At the r2SCAN meta-GGA level, Sr3La4O9(110) surface in Cc, No. 9 shows a γ_surf of 0.98 J/m². At the r2SCAN meta-GGA level, Ti3PdAl4(103) surface in P4/mmm, No. 123 shows a γ_surf of 1.84 J/m². At the r2SCAN meta-GGA level, Zn2SnGeN4(010) surface in Pmn21, No. 31 shows a γ_surf of 1.12 J/m². At the r²SCAN+rVV10 level, Rb2Zn3SiP4(123) surface in Ibam, No. 72 shows a γ_surf of 0.53 J/m².